tetragonal Rb2AlH5 in P4/mmm
functional: r2SCAN meta-GGA
energy above the convex hull: 0.0 meV per atom
energy of cohesion: 2.41 eV per atom
calculated density: 2.43 g cm⁻³